Calculated properties

OH-terminated amorphous SiO2 (4.1 OH nm⁻²), reaction O-H* + Ru(EtCp)2 → O-Ru(EtCp)* + EtCpH (Ru(EtCp)2 = bis(ethylcyclopentadienyl)ruthenium) at a full inhibitor layer of butanoic acid (bound by nPrCOOH + OH* → C4H7O2* + H2O; 3.4 per nm²), less one molecule per cell,, 1.45 nm² supercell by rev-vdW-DF2//r²SCAN+rVV10 (remark: not checked against measurements; one patch of a glass that a learned potential made; the separated products may be too high; the slab has a lower form) → ΔE_rxn (separated reactants → separated products) 1.65 eV
clean tungsten (110) surface, reaction HfCp(NMe2)3 → C11H22HfN3* + H* (by C-H scission; HfCp(NMe2)3 = (cyclopentadienyl)tris(dimethylamido)hafnium) at a full inhibitor layer of ethanol (bound by EtOH → C2H5O* + ½ H2; 6.7 per nm²), 1.48 nm² supercell by optB88-vdW//r²SCAN+rVV10 (remark: not checked against measurements; a product has no bond to the surface, and might desorb) → energy of the adsorbed products relative to the separated reactants 0.20 eV
N2H4* → 2 NH2* on Mo(111) by optB88-vdW//rev-vdW-DF2 (remark: not checked against measurements) → reaction energy for separately adsorbed reactants and products -2.92 eV
elementary step WBr5(ads) + H(ads) → WBr4(ads) + HBr(ads) on tetragonal WSi2(112) with Si termination by rev-vdW-DF2 (remark: this method puts whole depositions too far uphill; the surface itself rearranges) → reaction energy for separately adsorbed reactants and products 1.24 eV
reaction Cu(hfac)(cod)* + H* → Cu(cod)* + Hhfac* on Cu(111), Hhfac: hexafluoroacetylacetone (enol), cod: 1,5-cyclooctadiene, hfac: hexafluoroacetylacetonate by RPBE//rev-vdW-DF2 (remark: this method puts whole depositions too far uphill) → reaction energy for separately adsorbed reactants and products -0.38 eV
the reaction cyclo[C(CH2CH3)(SiH)CHCHCHCH]* → cyclo[C(CH2CH3)(Si)CHCHCHCH]* + H* on Si-terminated IrSi(011) (axes b < a < c) by optB88-vdW//rev-vdW-DF2 (remark: not checked against measurements) → reaction energy for separately adsorbed reactants and products 0.13 eV
decomposition of surface-bound CHCCHCCH to surface-bound CHCCH and CHC on aluminum-terminated RuAl(100) by r²SCAN+rVV10//rev-vdW-DF2 (remark: not checked against measurements) → reaction energy for separately adsorbed reactants and products 1.30 eV
step SiCH3* + H* → CH4* + Si* on the (0001) facet of Ru by r²SCAN+rVV10//rev-vdW-DF2 (remark: not checked against measurements) → reaction energy for separately adsorbed reactants and products 0.94 eV
the reaction MoNCl4* → MoNCl3* + Cl* on Mo/N-terminated β-Mo2N(001) by RPBE//rev-vdW-DF2 (remark: this method puts whole depositions too far uphill) → reaction energy for separately adsorbed reactants and products -0.88 eV
Hf(N(CH3)2)2* → Hf(N(CH3)2)* + N(CH3)2* on the Hf/N-terminated HfN(100) surface by RPBE//rev-vdW-DF2 (remark: this method puts whole depositions too far uphill; the program warned about an electronic state) → reaction energy for separately adsorbed reactants and products 0.97 eV
a-Si3N4 surface bearing 4.3 NH2 groups and 4.3 NH groups per nm², reaction C2H5S2* + H* → ethanedithiol at a full inhibitor layer of 1,2-ethanedithiol (bound by ethanedithiol + NH2* → C2H5S2* + NH3; 3.4 per nm²), 1.16 nm² supercell by r²SCAN+rVV10 (remark: this method missed its lab check on layers' densities and losses; its edge-sharing tetrahedra may be unusually reactive; one patch of a glass that a learned potential made; the reference surface relaxed to a lower form; the slab has a lower form) → ΔEr (gaseous product desorbed) 3.52 eV
OH-terminated amorphous Al2O3 (7.2 OH nm⁻²), reaction [C2H3O2]* + Mo(C6H6)2 → [C2H3O2]Mo(C6H6)* + C6H6 at a full inhibitor layer of acetic acid (bound by AcOH + OH* → C2H3O2* + H2O; 5.4 per nm²), less one molecule per cell,, 1.11 nm² supercell by optB88-vdW//r²SCAN+rVV10 (remark: not checked against measurements; a structure isn't fully relaxed; one patch of a glass that a learned potential made; the reference layer relaxed to a lower form; the slab has a lower form) → ΔE_rxn (separated reactants → separated products) 0.82 eV
reaction cyclo[C(CH2CH3)CH2CH2CH2CH2]* → cyclo[C(CH2CH3)CH2CH2CH2CH]* + H* on Si-terminated NiSi2(111) by RPBE//rev-vdW-DF2 (remark: not checked against measurements) → reaction energy for separately adsorbed reactants and products 0.48 eV
the reaction MoCl5* + SiCl3* → MoCl4* + SiCl4* on Si-terminated tetragonal MoSi2(112) by optB88-vdW//rev-vdW-DF2 (remark: this method puts whole depositions too far uphill) → reaction energy for separately adsorbed reactants and products 0.88 eV
amorphous HfO2 with 6.7 OH per nm², reaction O-[C3H9Si]* + MoCl5 → O-MoCl4* + [C3H9Si]Cl at a full inhibitor layer of (dimethylamino)trimethylsilane (bound by SiMe3(NMe2) + H* → SiC3H9* + C2H7N; 2.5 per nm²), 1.19 nm² cell by r²SCAN+rVV10 (remark: not checked against measurements; one patch of a glass that a learned potential made; other bonds change too) → energy of the adsorbed products relative to the separated reactants -1.52 eV, ΔE_rxn (separated reactants → separated products) -1.03 eV
clean (001) surface of C54-TiSi2, reaction RuO4 → Ru* + O* + O* + O* + O* (in which further bonds part too), 1.57 nm² supercell by RPBE//r²SCAN+rVV10 (remark: not checked against measurements; other bonds change too; the slab has a lower form) → adsorbed-product state energy with respect to the isolated reactants (with annealing of the surface) -9.65 eV
reaction Ir(cod)(Cp)* → Ir(cyclo[CCH2CH2CHCHCH2CH2CH])(Cp)* + H* on Ir(211), cod: 1,5-cyclooctadiene by optB88-vdW//rev-vdW-DF2 (remark: this method puts whole depositions too far uphill) → reaction energy for separately adsorbed reactants and products -2.94 eV
AlN(10-10), with one NH2 on each top Al and one H on each top N, reaction N-AlMe2* + NH2 → N-AlMe(CH2)* + NH3 (hydrogen abstraction by a radical; following N-H* + AlMe3 → N-AlMe2* + CH4; the grafted Al is bonded to one N and one NH2 of the surface), 0.93 nm² cell by RPBE//r²SCAN+rVV10 (remark: not checked against measurements) → ΔE_rxn (separated reactants → separated products) -0.53 eV, pre-desorption reaction energy E_rxn (vs. separated reactants) -0.50 eV, ΔE for desorption of the volatile product -0.03 eV
H/Ge(001)-(2×1), H-covered everywhere but the reaction site, reaction GeH2(g) → GeH2* (addition to dangling bonds; the Ge atom bridges the two sites) at the two atoms of one dimer (bare Ge and bare Ge), 2.56 nm² surface cell by HSE06-D3(BJ)//r²SCAN+rVV10 (remark: not checked against measurements) → reaction energy from separated reactants to product -2.67 eV
hydroxylated wurtzite ZnO(0001) with 5.6 bridging OH/nm², reaction O-H* + O-ZnEt* → (O)2Zn* + C2H6 (later ligand exchange; following O-H* + ZnEt2 → O-ZnEt* + C2H6; the grafted Zn is bonded to one O and one OH of the surface), 1.08 nm² surface cell by ωB97M-V//r²SCAN+rVV10 (remark: not checked against measurements; may be largely strain; the polar slab has an unscreened field) → net reaction energy to the desorbed, separated products 1.06 eV, reaction energy, final state = products on the surface before desorption 0.80 eV, energy cost of desorbing the gaseous product from the surface 0.26 eV